Relaxed structures from a DFT study of Rh(CH2CHCH2)3 adsorbed on Rh(211) precovered with 7.9 NH per nm²

They can include metastable forms and reference structures, such as a clean host or a free molecule. Learned potentials proposed many of the starting structures, and made any amorphous part.

A slab (C9H29N14Rh121), relaxed in rev-vdW-DF2 with the first 60 atoms held:
173
Lattice="13.4753 0 0 -2.6951 13.2031 0 0 0 27.5" pbc="T T F"
Rh 6.738 0 6
Rh -0.27 1.32 6
Rh 6.199 2.641 6
Rh -0.808 3.961 6
Rh 5.66 5.281 6
Rh -1.347 6.601 6
Rh 5.121 7.922 6
Rh -1.887 9.242 6
Rh 4.582 10.562 6
Rh -2.426 11.883 6
Rh 2.156 0.44 6.778
Rh 8.624 1.76 6.778
Rh 1.617 3.081 6.778
Rh 8.085 4.401 6.778
Rh 1.078 5.721 6.778
Rh 7.546 7.042 6.778
Rh 0.539 8.362 6.778
Rh 7.007 9.682 6.778
Rh 0 11.002 6.778
Rh 6.468 12.323 6.778
Rh 11.05 0.88 7.556
Rh 4.043 2.2 7.556
Rh 10.511 3.521 7.556
Rh 3.504 4.841 7.556
Rh 9.972 6.161 7.556
Rh 2.965 7.482 7.556
Rh 9.433 8.802 7.556
Rh 2.426 10.122 7.556
Rh 8.894 11.443 7.556
Rh 1.887 12.763 7.556
Rh 0 0 8.334
Rh 6.468 1.32 8.334
Rh -0.539 2.641 8.334
Rh 5.929 3.961 8.334
Rh -1.078 5.281 8.334
Rh 5.39 6.601 8.334
Rh -1.617 7.922 8.334
Rh 4.851 9.242 8.334
Rh -2.156 10.562 8.334
Rh 4.312 11.883 8.334
Rh 8.894 0.44 9.112
Rh 1.887 1.76 9.112
Rh 8.355 3.081 9.112
Rh 1.347 4.401 9.112
Rh 7.816 5.721 9.112
Rh 0.808 7.042 9.112
Rh 7.277 8.362 9.112
Rh 0.27 9.682 9.112
Rh 6.738 11.002 9.112
Rh -0.269 12.323 9.112
Rh 4.312 0.88 9.89
Rh 10.78 2.2 9.89
Rh 3.773 3.521 9.89
Rh 10.241 4.841 9.89
Rh 3.234 6.161 9.89
Rh 9.702 7.482 9.89
Rh 2.695 8.802 9.89
Rh 9.163 10.122 9.89
Rh 2.156 11.443 9.89
Rh 8.624 12.763 9.89
Rh -0.799 3.962 10.629
Rh 5.663 5.277 10.638
Rh -1.341 6.598 10.645
Rh -1.887 9.243 10.636
Rh 11.037 11.883 10.64
Rh 13.189 1.318 10.662
Rh 6.194 2.627 10.677
Rh 5.119 7.911 10.669
Rh 4.578 10.565 10.669
Rh 4.019 13.2 10.653
Rh 2.151 0.439 11.41
Rh 8.085 4.394 11.402
Rh 1.093 5.733 11.404
Rh 0.537 8.359 11.419
Rh 7.006 9.682 11.407
Rh -0.013 11.01 11.407
Rh 6.446 12.33 11.423
Rh 8.616 1.759 11.453
Rh 1.599 3.088 11.453
Rh 7.519 7.051 11.471
Rh 3.488 4.851 12.133
Rh 11.073 0.888 12.228
Rh 4.003 2.19 12.2
Rh 10.537 3.493 12.219
Rh 9.977 6.165 12.17
Rh 2.958 7.476 12.208
Rh 9.425 8.802 12.169
Rh 2.415 10.103 12.189
Rh 8.894 11.435 12.218
Rh 1.842 12.762 12.2
Rh 12.357 5.256 12.948
Rh -0.529 2.604 13.014
Rh 11.799 7.94 12.982
Rh 4.82 9.233 13.006
Rh 11.272 10.574 12.951
Rh 4.25 11.899 13.033
Rh 10.761 13.198 13.005
Rh 6.46 1.236 13.121
Rh 5.916 3.93 13.105
Rh 5.406 6.543 13.051
Rh 1.871 1.727 13.714
Rh 9.017 0.441 13.788
Rh 7.87 5.716 13.767
Rh 0.202 9.733 13.827
Rh -0.396 12.34 13.788
Rh 8.512 3.063 13.913
Rh 1.266 4.346 13.888
Rh 7.233 8.322 13.883
Rh 6.711 11.039 13.854
Rh 0.728 7.067 14.021
N 6.677 2.665 14.421
Rh 3.721 3.532 14.454
Rh 9.749 7.453 14.546
Rh 9.23 10.104 14.527
Rh 4.184 0.898 14.64
Rh 10.909 2.22 14.631
Rh 10.338 4.886 14.602
N 5.131 5.207 14.576
Rh 2.751 8.903 14.592
N 3.423 13.022 14.622
N -0.189 5.417 14.65
Rh 3.29 6.183 14.679
N -0.736 8.231 14.663
N 5.818 9.476 14.667
Rh 2.112 11.48 14.659
Rh 8.757 12.68 14.68
N 0.239 11.132 15.215
N 8.501 4.536 15.251
N 6.864 12.441 15.26
H 6.284 2.613 15.372
H 5.696 5.315 15.429
Rh 0.048 1.197 15.474
N 2.421 4.57 15.521
N 8.424 8.556 15.463
H 4.022 13.121 15.456
H -0.637 5.39 15.579
N 2.007 7.38 15.552
H -1.19 8.089 15.581
H 5.377 9.463 15.6
N 10.637 6.362 15.914
N 2.917 10.236 16.015
H 8.164 4.497 16.225
H 11.181 10.572 16.182
H -0.123 11.004 16.172
H 6.49 12.362 16.217
C 10.093 10.6 16.341
H 2.044 4.557 16.48
H 1.691 7.302 16.53
H 8.128 8.564 16.451
C 3.066 0.81 16.555
C 11.404 2.954 16.613
H -0.023 3.57 16.599
C 9.572 11.951 16.591
C 4.359 1.38 16.717
C 1.81 1.583 16.724
C 10.388 1.979 16.713
H 2.011 2.655 16.652
H 11.101 4.008 16.697
C 12.84 2.679 16.801
H 10.062 6.255 16.772
H 2.261 10.063 16.802
H 0.29 12.947 16.789
H 9.353 2.295 16.871
H 4.438 2.45 16.945
C 10.565 12.966 16.974
H 5.165 0.759 17.127
H 10.627 0.972 17.059
H 9.782 9.84 17.075
H -1.907 12.532 17.1
H 8.645 11.969 17.185
H 1.411 1.362 17.727
H -0.417 2.319 17.821
H 12.97 0.321 17.877

A slab (C9H29N14Rh121), relaxed in rev-vdW-DF2 with the first 60 atoms held:
173
Lattice="13.4753 0 0 -2.6951 13.2031 0 0 0 27.5" pbc="T T F"
Rh 6.738 0 6
Rh -0.27 1.32 6
Rh 6.199 2.641 6
Rh -0.808 3.961 6
Rh 5.66 5.281 6
Rh -1.347 6.601 6
Rh 5.121 7.922 6
Rh -1.887 9.242 6
Rh 4.582 10.562 6
Rh -2.426 11.883 6
Rh 2.156 0.44 6.778
Rh 8.624 1.76 6.778
Rh 1.617 3.081 6.778
Rh 8.085 4.401 6.778
Rh 1.078 5.721 6.778
Rh 7.546 7.042 6.778
Rh 0.539 8.362 6.778
Rh 7.007 9.682 6.778
Rh 0 11.002 6.778
Rh 6.468 12.323 6.778
Rh 11.05 0.88 7.556
Rh 4.043 2.2 7.556
Rh 10.511 3.521 7.556
Rh 3.504 4.841 7.556
Rh 9.972 6.161 7.556
Rh 2.965 7.482 7.556
Rh 9.433 8.802 7.556
Rh 2.426 10.122 7.556
Rh 8.894 11.443 7.556
Rh 1.887 12.763 7.556
Rh 0 0 8.334
Rh 6.468 1.32 8.334
Rh -0.539 2.641 8.334
Rh 5.929 3.961 8.334
Rh -1.078 5.281 8.334
Rh 5.39 6.601 8.334
Rh -1.617 7.922 8.334
Rh 4.851 9.242 8.334
Rh -2.156 10.562 8.334
Rh 4.312 11.883 8.334
Rh 8.894 0.44 9.112
Rh 1.887 1.76 9.112
Rh 8.355 3.081 9.112
Rh 1.347 4.401 9.112
Rh 7.816 5.721 9.112
Rh 0.808 7.042 9.112
Rh 7.277 8.362 9.112
Rh 0.27 9.682 9.112
Rh 6.738 11.002 9.112
Rh -0.269 12.323 9.112
Rh 4.312 0.88 9.89
Rh 10.78 2.2 9.89
Rh 3.773 3.521 9.89
Rh 10.241 4.841 9.89
Rh 3.234 6.161 9.89
Rh 9.702 7.482 9.89
Rh 2.695 8.802 9.89
Rh 9.163 10.122 9.89
Rh 2.156 11.443 9.89
Rh 8.624 12.763 9.89
Rh -0.799 3.967 10.631
Rh 12.126 6.599 10.645
Rh -1.869 9.246 10.616
Rh 4.581 10.55 10.644
Rh 11.039 11.885 10.635
Rh 13.188 1.321 10.665
Rh 6.19 2.621 10.699
Rh 5.656 5.274 10.658
Rh 5.11 7.908 10.675
Rh 4.022 13.192 10.683
Rh 2.145 0.442 11.407
Rh 8.08 4.388 11.401
Rh 1.085 5.726 11.403
Rh 7.519 7.033 11.447
Rh 0.53 8.364 11.412
Rh 7.002 9.668 11.431
Rh -0.01 11.012 11.403
Rh 6.46 12.329 11.402
Rh 8.604 1.75 11.461
Rh 1.594 3.094 11.459
Rh 3.492 4.85 12.135
Rh 11.058 0.886 12.232
Rh 3.989 2.18 12.208
Rh 10.524 3.489 12.216
Rh 9.972 6.166 12.175
Rh 2.924 7.462 12.199
Rh 9.456 8.806 12.155
Rh 2.399 10.099 12.165
Rh 8.926 11.437 12.198
Rh 1.854 12.771 12.177
Rh 12.344 5.261 12.948
Rh 11.303 10.588 12.933
Rh 13.455 -0.001 13.017
Rh 12.907 2.606 13.013
Rh 11.809 7.956 12.97
Rh 4.327 11.786 12.99
Rh 5.886 3.927 13.101
Rh 4.878 9.234 13.097
Rh 6.427 1.136 13.212
Rh 5.383 6.543 13.155
Rh 1.822 1.731 13.701
Rh 8.985 0.418 13.799
Rh 7.889 5.686 13.757
Rh 7.418 8.387 13.842
Rh 0.239 9.763 13.826
Rh 6.828 11.054 13.751
Rh -0.376 12.37 13.799
Rh 8.496 3.05 13.898
Rh 1.213 4.335 13.905
Rh 0.693 7.063 13.981
N 6.665 2.657 14.402
Rh 3.663 3.539 14.451
N 5.623 8.013 14.46
Rh 9.306 10.127 14.517
Rh 10.87 2.207 14.637
Rh 10.331 4.87 14.606
N 5.063 5.13 14.622
Rh 9.79 7.463 14.559
N -0.73 8.279 14.649
Rh 2.693 8.871 14.56
N 3.939 10.481 14.606
Rh 2.179 11.557 14.611
N -0.229 5.425 14.661
Rh 3.207 6.137 14.738
Rh 8.748 12.677 14.682
Rh 4.073 1.011 14.828
N 5.829 0.12 14.898
N 8.494 4.516 15.248
N 0.326 11.185 15.201
N 6.847 12.381 15.233
H 6.284 2.632 15.361
H 5.249 7.965 15.419
H 4.575 10.597 15.408
Rh -0.02 1.252 15.498
H 5.625 5.223 15.479
N 8.491 8.617 15.494
N 2.349 4.53 15.554
H -0.688 5.422 15.587
N 1.941 7.388 15.561
H -1.171 8.152 15.575
H 6.49 0.195 15.687
N 10.636 6.338 15.917
H 11.267 10.701 16.145
H 8.149 4.483 16.219
H -0.004 11.106 16.171
H 6.484 12.274 16.192
C 10.184 10.639 16.324
H 1.967 4.507 16.509
H 1.517 7.343 16.496
H 8.21 8.606 16.485
C 11.286 2.946 16.633
H -0.163 3.624 16.623
C 9.557 11.94 16.585
C 2.928 0.862 16.675
C 10.304 1.934 16.703
H 1.877 2.702 16.746
H 10.947 3.986 16.74
C 1.669 1.633 16.816
H 9.256 2.212 16.846
C 12.729 2.715 16.826
H 10.077 6.244 16.786
C 4.206 1.45 16.896
H 0.147 12.995 16.896
H 10.57 0.931 17.039
H 9.941 9.843 17.044
C 10.468 13.019 16.998
H 4.261 2.519 17.13
H 8.62 11.876 17.16
H -1.998 12.634 17.199
H 5.005 0.841 17.336
H 1.253 1.42 17.813
H 12.789 0.373 17.871
H 12.953 2.37 17.85

A slab (C9H29N14Rh121), relaxed in rev-vdW-DF2 with the first 60 atoms held:
173
Lattice="13.4753 0 0 -2.6951 13.2031 0 0 0 27.5" pbc="T T F"
Rh 6.738 0 6
Rh -0.27 1.32 6
Rh 6.199 2.641 6
Rh -0.808 3.961 6
Rh 5.66 5.281 6
Rh -1.347 6.601 6
Rh 5.121 7.922 6
Rh -1.887 9.242 6
Rh 4.582 10.562 6
Rh -2.426 11.883 6
Rh 2.156 0.44 6.778
Rh 8.624 1.76 6.778
Rh 1.617 3.081 6.778
Rh 8.085 4.401 6.778
Rh 1.078 5.721 6.778
Rh 7.546 7.042 6.778
Rh 0.539 8.362 6.778
Rh 7.007 9.682 6.778
Rh 0 11.002 6.778
Rh 6.468 12.323 6.778
Rh 11.05 0.88 7.556
Rh 4.043 2.2 7.556
Rh 10.511 3.521 7.556
Rh 3.504 4.841 7.556
Rh 9.972 6.161 7.556
Rh 2.965 7.482 7.556
Rh 9.433 8.802 7.556
Rh 2.426 10.122 7.556
Rh 8.894 11.443 7.556
Rh 1.887 12.763 7.556
Rh 0 0 8.334
Rh 6.468 1.32 8.334
Rh -0.539 2.641 8.334
Rh 5.929 3.961 8.334
Rh -1.078 5.281 8.334
Rh 5.39 6.601 8.334
Rh -1.617 7.922 8.334
Rh 4.851 9.242 8.334
Rh -2.156 10.562 8.334
Rh 4.312 11.883 8.334
Rh 8.894 0.44 9.112
Rh 1.887 1.76 9.112
Rh 8.355 3.081 9.112
Rh 1.347 4.401 9.112
Rh 7.816 5.721 9.112
Rh 0.808 7.042 9.112
Rh 7.277 8.362 9.112
Rh 0.27 9.682 9.112
Rh 6.738 11.002 9.112
Rh -0.269 12.323 9.112
Rh 4.312 0.88 9.89
Rh 10.78 2.2 9.89
Rh 3.773 3.521 9.89
Rh 10.241 4.841 9.89
Rh 3.234 6.161 9.89
Rh 9.702 7.482 9.89
Rh 2.695 8.802 9.89
Rh 9.163 10.122 9.89
Rh 2.156 11.443 9.89
Rh 8.624 12.763 9.89
Rh -0.796 3.963 10.635
Rh 5.659 5.276 10.645
Rh 4.586 10.557 10.63
Rh 11.039 11.87 10.639
Rh 13.189 1.311 10.661
Rh 6.198 2.626 10.687
Rh -1.344 6.604 10.652
Rh 5.118 7.912 10.674
Rh 11.573 9.239 10.651
Rh 4.024 13.195 10.677
Rh 2.147 0.432 11.409
Rh 8.604 1.758 11.446
Rh 8.078 4.4 11.415
Rh 1.091 5.73 11.405
Rh 7.513 7.042 11.448
Rh 0.545 8.363 11.402
Rh 6.999 9.678 11.435
Rh -0.007 11.002 11.396
Rh 6.462 12.332 11.417
Rh 1.602 3.089 11.451
Rh 3.482 4.846 12.141
Rh 11.064 0.887 12.231
Rh 3.997 2.185 12.2
Rh 10.526 3.496 12.208
Rh 9.981 6.17 12.167
Rh 2.963 7.466 12.194
Rh 9.428 8.823 12.213
Rh 2.399 10.101 12.168
Rh 8.92 11.453 12.189
Rh 1.862 12.765 12.175
Rh 12.915 2.609 12.985
Rh 12.359 5.258 12.951
Rh 11.786 7.942 12.979
Rh 4.862 9.235 12.993
Rh 11.283 10.589 12.959
Rh 4.337 11.804 12.981
Rh 10.776 13.185 13.019
Rh 5.88 3.955 13.096
Rh 5.372 6.582 13.072
Rh 6.42 1.154 13.192
Rh 8.984 0.47 13.749
Rh 1.853 1.726 13.702
Rh 8.478 3.082 13.828
Rh 7.845 5.741 13.838
Rh 7.247 8.382 13.848
Rh 0.247 9.711 13.81
Rh 6.827 11.082 13.83
Rh -0.339 12.328 13.772
Rh 1.231 4.319 13.918
Rh 0.708 7.048 13.972
N 6.659 2.672 14.385
Rh 3.679 3.519 14.452
Rh 2.772 8.825 14.549
Rh 10.351 4.906 14.596
N 5.105 5.22 14.578
Rh 9.732 7.535 14.62
N -0.731 8.23 14.648
N 4.006 10.424 14.563
Rh 2.227 11.518 14.613
Rh 10.831 2.273 14.665
N -0.209 5.409 14.666
Rh 9.333 10.175 14.705
Rh 4.094 0.969 14.785
Rh 3.263 6.133 14.759
N 5.866 0.093 14.869
Rh 8.835 12.841 14.881
N 8.54 4.47 15.228
N 7.886 7.139 15.238
N 7.42 9.794 15.185
N 0.377 11.132 15.173
N 6.915 12.535 15.21
Rh -0.119 1.434 15.314
H 6.299 2.648 15.352
H 5.673 5.29 15.433
H 4.632 10.531 15.372
N 1.959 7.369 15.539
N 2.381 4.496 15.564
H -0.661 5.401 15.595
H -1.139 8.05 15.579
H 6.525 0.181 15.658
N 10.684 6.375 15.904
H -1.944 11.041 15.996
H 0.064 11.031 16.147
H 8.169 4.442 16.191
H 7.531 7.039 16.2
H 7.071 9.734 16.152
H 6.522 12.424 16.158
C 10.781 10.3 16.283
H 2.005 4.4 16.517
H 1.562 7.35 16.486
C 2.896 0.73 16.608
H 11.147 9.32 16.592
C 1.563 1.352 16.724
C 10.06 2.097 16.677
C 11.212 2.911 16.746
H 9.07 2.549 16.752
H 11.077 3.997 16.766
H 10.11 6.238 16.759
C 9.541 10.766 16.776
H 0.213 12.858 16.8
C 4.119 1.421 16.854
C 9.222 12.198 16.85
H 10.123 1.066 17.025
H 1.66 2.409 17.006
C 12.541 2.408 17.047
H 4.082 2.489 17.094
H 10.082 12.797 17.176
H 4.949 0.875 17.319
H -0.224 3.201 17.312
H 8.923 10.066 17.353
H 1.001 0.806 17.501
H 8.344 12.417 17.478
H 12.547 1.604 17.797

A slab (C9H29N14Rh121), relaxed in rev-vdW-DF2 with the first 60 atoms held:
173
Lattice="13.4753 0 0 -2.6951 13.2031 0 0 0 27.5" pbc="T T F"
Rh 6.738 0 6
Rh -0.27 1.32 6
Rh 6.199 2.641 6
Rh -0.808 3.961 6
Rh 5.66 5.281 6
Rh -1.347 6.601 6
Rh 5.121 7.922 6
Rh -1.887 9.242 6
Rh 4.582 10.562 6
Rh -2.426 11.883 6
Rh 2.156 0.44 6.778
Rh 8.624 1.76 6.778
Rh 1.617 3.081 6.778
Rh 8.085 4.401 6.778
Rh 1.078 5.721 6.778
Rh 7.546 7.042 6.778
Rh 0.539 8.362 6.778
Rh 7.007 9.682 6.778
Rh 0 11.002 6.778
Rh 6.468 12.323 6.778
Rh 11.05 0.88 7.556
Rh 4.043 2.2 7.556
Rh 10.511 3.521 7.556
Rh 3.504 4.841 7.556
Rh 9.972 6.161 7.556
Rh 2.965 7.482 7.556
Rh 9.433 8.802 7.556
Rh 2.426 10.122 7.556
Rh 8.894 11.443 7.556
Rh 1.887 12.763 7.556
Rh 0 0 8.334
Rh 6.468 1.32 8.334
Rh -0.539 2.641 8.334
Rh 5.929 3.961 8.334
Rh -1.078 5.281 8.334
Rh 5.39 6.601 8.334
Rh -1.617 7.922 8.334
Rh 4.851 9.242 8.334
Rh -2.156 10.562 8.334
Rh 4.312 11.883 8.334
Rh 8.894 0.44 9.112
Rh 1.887 1.76 9.112
Rh 8.355 3.081 9.112
Rh 1.347 4.401 9.112
Rh 7.816 5.721 9.112
Rh 0.808 7.042 9.112
Rh 7.277 8.362 9.112
Rh 0.27 9.682 9.112
Rh 6.738 11.002 9.112
Rh -0.269 12.323 9.112
Rh 4.312 0.88 9.89
Rh 10.78 2.2 9.89
Rh 3.773 3.521 9.89
Rh 10.241 4.841 9.89
Rh 3.234 6.161 9.89
Rh 9.702 7.482 9.89
Rh 2.695 8.802 9.89
Rh 9.163 10.122 9.89
Rh 2.156 11.443 9.89
Rh 8.624 12.763 9.89
Rh 6.738 0.002 10.63
Rh 12.652 3.958 10.644
Rh 5.644 5.277 10.637
Rh -1.887 9.237 10.623
Rh 13.189 1.324 10.677
Rh 6.187 2.644 10.669
Rh 12.111 6.596 10.669
Rh 5.101 7.916 10.678
Rh 4.573 10.565 10.671
Rh 11.042 11.885 10.662
Rh 2.157 0.447 11.386
Rh 8.604 1.766 11.427
Rh 8.065 4.404 11.434
Rh 1.051 5.719 11.433
Rh 7.515 7.037 11.416
Rh 0.525 8.354 11.427
Rh 7.003 9.682 11.391
Rh -0.021 11.005 11.402
Rh 1.59 3.059 11.459
Rh 6.452 12.303 11.455
Rh 9.985 6.158 12.148
Rh 11.057 0.877 12.181
Rh 4.044 2.207 12.171
Rh 10.477 3.521 12.164
Rh 3.481 4.832 12.152
Rh 2.961 7.484 12.192
Rh 9.403 8.8 12.175
Rh 2.443 10.12 12.16
Rh 8.896 11.448 12.177
Rh 1.861 12.767 12.177
Rh 6.495 1.331 13.032
Rh -1.601 7.919 13.028
Rh -2.138 10.523 12.995
Rh 4.301 11.917 13.024
Rh 12.881 2.67 13.076
Rh 5.911 3.954 13.079
Rh 12.378 5.295 13.093
Rh 5.366 6.558 13.059
Rh 4.781 9.222 13.072
Rh 10.717 13.191 13.058
Rh 8.923 0.457 13.723
Rh 1.354 4.396 13.749
Rh 7.869 5.767 13.721
Rh 0.291 9.737 13.713
Rh -0.285 12.328 13.74
Rh 8.281 3.089 13.795
Rh 0.776 7.039 13.768
Rh 7.268 8.352 13.754
Rh 1.849 1.754 13.88
Rh 6.683 10.972 13.923
Rh 4.389 0.885 14.539
Rh 9.747 7.53 14.544
Rh 9.243 10.114 14.534
Rh 2.184 11.495 14.549
N 12.153 3.889 14.579
N 5.178 5.179 14.575
Rh 2.644 8.839 14.61
N 11.026 9.115 14.585
Rh 8.623 12.761 14.593
N 3.464 13.077 14.605
N 1.013 0.14 14.674
Rh 10.768 2.26 14.715
Rh 3.821 3.551 14.717
Rh 10.241 4.863 14.729
Rh 3.254 6.163 14.706
N 5.86 9.339 14.693
N 9.932 0.653 15.434
H -0.72 3.995 15.405
H 5.78 5.314 15.396
N 8.834 6.069 15.433
N 1.819 7.273 15.434
H -1.818 9.239 15.388
N 1.262 10.028 15.419
H 4.075 13.2 15.422
N 3.056 1.917 15.481
N 9.254 3.309 15.489
N 2.305 4.592 15.486
N 7.93 11.155 15.505
H 0.677 0.044 15.643
H 5.507 9.222 15.652
H 0.802 9.965 16.341
H -1.705 11.063 16.3
H 9.53 0.565 16.376
H 2.663 1.793 16.421
H 8.85 3.226 16.431
H 1.911 4.515 16.433
H 8.438 6.02 16.379
H 1.427 7.181 16.38
H 7.558 11.042 16.456
H -0.73 7.808 16.666
H -0.299 11.912 17.134
C -1.239 11.362 17.243
H 10.566 8.83 17.261
C -0.998 7.892 17.724
C 11.207 8.425 18.054
H 1.744 9.211 18.169
H 1.782 11.051 18.282
H 10.351 11.319 18.32
H -0.535 7.149 18.379
C -2.057 11.557 18.38
C 1.385 10.112 18.674
Rh -0.853 9.844 18.83
C 10.863 8.657 19.41
H 9.936 9.191 19.633
C -1.452 11.823 19.633
H -0.541 12.427 19.665
C 0.956 10.04 20.015
H 0.582 7.898 20.093
H 11.199 7.971 20.188
C 0.284 8.88 20.468
H -2.073 11.866 20.53
H 0.965 10.937 20.637
H -0.157 8.883 21.466

A slab (C9H29N14Rh121), relaxed in rev-vdW-DF2 with the first 60 atoms held:
173
Lattice="13.4753 0 0 -2.6951 13.2031 0 0 0 27.5" pbc="T T F"
Rh 6.738 0 6
Rh -0.27 1.32 6
Rh 6.199 2.641 6
Rh -0.808 3.961 6
Rh 5.66 5.281 6
Rh -1.347 6.601 6
Rh 5.121 7.922 6
Rh -1.887 9.242 6
Rh 4.582 10.562 6
Rh -2.426 11.883 6
Rh 2.156 0.44 6.778
Rh 8.624 1.76 6.778
Rh 1.617 3.081 6.778
Rh 8.085 4.401 6.778
Rh 1.078 5.721 6.778
Rh 7.546 7.042 6.778
Rh 0.539 8.362 6.778
Rh 7.007 9.682 6.778
Rh 0 11.002 6.778
Rh 6.468 12.323 6.778
Rh 11.05 0.88 7.556
Rh 4.043 2.2 7.556
Rh 10.511 3.521 7.556
Rh 3.504 4.841 7.556
Rh 9.972 6.161 7.556
Rh 2.965 7.482 7.556
Rh 9.433 8.802 7.556
Rh 2.426 10.122 7.556
Rh 8.894 11.443 7.556
Rh 1.887 12.763 7.556
Rh 0 0 8.334
Rh 6.468 1.32 8.334
Rh -0.539 2.641 8.334
Rh 5.929 3.961 8.334
Rh -1.078 5.281 8.334
Rh 5.39 6.601 8.334
Rh -1.617 7.922 8.334
Rh 4.851 9.242 8.334
Rh -2.156 10.562 8.334
Rh 4.312 11.883 8.334
Rh 8.894 0.44 9.112
Rh 1.887 1.76 9.112
Rh 8.355 3.081 9.112
Rh 1.347 4.401 9.112
Rh 7.816 5.721 9.112
Rh 0.808 7.042 9.112
Rh 7.277 8.362 9.112
Rh 0.27 9.682 9.112
Rh 6.738 11.002 9.112
Rh -0.269 12.323 9.112
Rh 4.312 0.88 9.89
Rh 10.78 2.2 9.89
Rh 3.773 3.521 9.89
Rh 10.241 4.841 9.89
Rh 3.234 6.161 9.89
Rh 9.702 7.482 9.89
Rh 2.695 8.802 9.89
Rh 9.163 10.122 9.89
Rh 2.156 11.443 9.89
Rh 8.624 12.763 9.89
Rh 6.195 2.626 10.636
Rh 12.662 3.962 10.647
Rh 11.585 9.242 10.64
Rh 11.039 11.883 10.637
Rh 6.713 0.003 10.655
Rh 13.195 1.32 10.662
Rh 5.661 5.281 10.652
Rh -1.338 6.601 10.653
Rh 5.126 7.925 10.664
Rh 4.58 10.57 10.656
Rh 2.159 0.435 11.411
Rh 1.613 3.084 11.437
Rh 8.073 4.386 11.415
Rh 1.084 5.729 11.411
Rh 7.539 7.045 11.439
Rh 0.533 8.355 11.429
Rh 7.006 9.677 11.425
Rh -0.012 11.009 11.408
Rh 6.454 12.331 11.417
Rh 8.598 1.748 11.456
Rh 11.085 0.887 12.225
Rh 4.014 2.187 12.181
Rh 10.547 3.492 12.206
Rh 3.492 4.865 12.154
Rh 9.955 6.157 12.184
Rh 2.955 7.484 12.208
Rh 9.412 8.8 12.183
Rh 2.41 10.108 12.18
Rh 8.907 11.443 12.214
Rh 1.845 12.758 12.189
Rh 11.279 10.581 12.947
Rh 0.015 0.011 13.016
Rh -0.508 2.615 13.022
Rh 5.941 3.884 12.972
Rh 12.348 5.254 12.984
Rh 5.329 6.559 13.033
Rh 11.783 7.938 12.992
Rh 4.806 9.272 13
Rh 4.273 11.928 13.018
Rh 6.493 1.302 13.195
Rh 1.877 1.72 13.716
Rh 9.012 0.49 13.801
Rh 8.48 3.031 13.771
Rh 0.198 9.732 13.812
Rh 6.742 11.076 13.833
Rh -0.338 12.369 13.805
Rh 1.295 4.36 13.86
Rh 7.76 5.648 13.865
Rh 0.7 7.077 14.113
Rh 7.154 8.344 14.101
Rh 3.794 3.557 14.449
Rh 9.73 7.421 14.547
Rh 9.256 10.116 14.52
Rh 10.91 2.217 14.633
N 5.597 2.638 14.599
Rh 10.251 4.829 14.579
Rh 3.222 6.198 14.574
Rh 2.733 8.9 14.574
N 3.517 12.965 14.623
Rh 4.303 0.94 14.726
N -0.185 5.394 14.682
N 6.314 6.658 14.72
N -0.767 8.257 14.676
N 5.744 9.618 14.682
Rh 2.138 11.487 14.651
Rh 8.772 12.692 14.662
N 8.418 4.362 15.244
N 0.273 11.114 15.207
N 6.876 12.472 15.251
H 6.182 2.816 15.426
Rh 0.031 1.242 15.481
N 2.511 4.59 15.475
N 8.517 8.602 15.533
H 4.119 13.032 15.456
H -0.647 5.325 15.601
H 5.882 6.493 15.641
N 2.028 7.392 15.597
H -1.242 8.176 15.589
H 5.219 9.693 15.572
N 10.544 6.275 15.914
N 3.009 10.242 15.985
H 11.253 10.706 16.09
H 8.108 4.319 16.227
H -0.078 10.974 16.166
H 6.518 12.365 16.211
C 10.175 10.656 16.297
H 2.101 4.554 16.42
H 8.318 8.597 16.544
C 2.991 0.741 16.567
H 2.067 2.662 16.631
C 11.386 2.972 16.62
H -0.042 3.61 16.614
H 1.784 7.333 16.597
C 9.577 11.969 16.575
C 1.795 1.606 16.717
C 10.381 1.984 16.711
H 11.072 4.021 16.704
H 0.1 12.879 16.7
C 4.318 1.152 16.841
C 12.826 2.714 16.813
H 9.944 6.171 16.756
H 2.388 10.081 16.802
H 9.342 2.288 16.864
H 9.949 9.875 17.042
C 10.512 13.026 16.994
H 10.63 0.98 17.059
H 4.508 2.196 17.117
H 5.028 0.42 17.243
H 8.645 11.921 17.159
H -1.958 12.624 17.185
H 1.388 1.431 17.726
H -0.431 2.36 17.835
H 12.849 0.382 17.872
